| formula | symmetry | functional | bulk modulus B0 [GPa] |
|---|---|---|---|
| VMgGe | #129 | PBEsol | 97 |
| IrRbS2 | #166 | PET-OMAD-S (machine-learned potential) | 79 |